Simulation summary

ScIn$_{2}$CrS$_{6}$ (R3) by CAM-B3LYP → calculated widest gap near the Fermi level 5.212 eV, calculated gap between filled and empty levels 5.212 eV, largest spin moment on one atom 2.946 μB
Mg4IrPtSi2 (P-6m2) by DFT-PBEsol → volume 16.6 Å³/atom
CrPd$_{2}$O$_{6}$, neutral antisite Cr on the Pd sublattice in a sheet, 27 atoms/cell by DFT-r2SCAN (remark: doubtful) → electron affinity 7.53 eV
TaRh$_{6}$Pt$_{5}$ (Cmmm), (010) facet, film thickness 11.6 Å by r²SCAN+SOC → density of states within about 0.2 eV of the Fermi level 1.125 states/eV per atom